DFT results

| formula | space group | case | theory | remark | result |
|---|---|---|---|---|---|
| Hf3Zn3N | Fd-3m | Nb substituting for Hf, 1 in 12 | MS-PBEl | - | density of states within about 0.4 eV of the Fermi level 0.562 states/eV per atom |
| BaZnBiSb | C2/m | - | optB88-vdW | - | density of states within about 0.4 eV of the Fermi level 0.236 states/eV per atom |
| Hf2ZrTiN4 | P3m1 | C-for-N substitution (next to 6 Hf), 1 in every 16 substituted | DFT (PBEsol) | - | density of states within about 0.4 eV of the Fermi level 0.276 states/eV per atom |
| Sr2RuRhGe2 | P-4m2 | - | DFT-LDA | - | density of states within about 0.4 eV of the Fermi level 0.551 states/eV per atom |
| HfCo2Ga | P63/mmc | neutral Ga vacancy defect, 32 atoms/cell | r2SCAN meta-GGA | doubtful: the cells may be in different spin or electronic states, so their differences needn't come from the stated change | density of states within about 0.4 eV of the Fermi level 0.800 states/eV per atom; net spin moment of the cell 12.78 μB |
| MnGaGe | P4/nmm | Ag substituting for Mn, 1 in 8 | PBEsol+SOC | - | density of states within about 0.4 eV of the Fermi level 0.578 states/eV per atom; largest orbital moment on one atom, in size 0.031 μB |
| B3N2As | P3m1 | neutral antisite B on the As sublattice (site 1 of 2), 48 atoms/cell | r2SCAN meta-GGA | - | density of states within about 0.4 eV of the Fermi level 0.061 states/eV per atom |
| Pt24HfIn15 | P-6m2 | - | optB88-vdW | - | density of states within about 0.4 eV of the Fermi level 0.250 states/eV per atom |